Crystal	Space group	Case	Functional	Surface energy [J/m²]
AlC3Ti2V2(10-11) surface	P63/mmc, hexagonal	-	DFT-r2SCAN	2.4
BiO6SrVZn(101) surface	Pnma, orthorhombic	-	DFT-r2SCAN	0.7
hafnium tungstate (HfW2O8)	P213, cubic	(111)-oriented surface	DFT-r2SCAN	0.7
InLiS5Zn3(010) surface	P1, triclinic	-	DFT-r2SCAN	0.6